GGA-PBEsol gives Ti2PdPtGe2 (P-4m2) (remark: doubtful) an ε(0) of 25.1. r²SCAN gives InPtHfLi (#216) a ΔHf of -0.84 eV per atom.